DFT results

formula; symmetry; functional; remark; ΔE_mix vs. Fm-3m Rb2MnI6 and Fm-3m Cs2MnI6 [meV atom⁻¹]
CsRbMnI6; F-43m; PBEsol+U+SOC; doubtful: it includes the strain energy of another functional's geometry; 0.230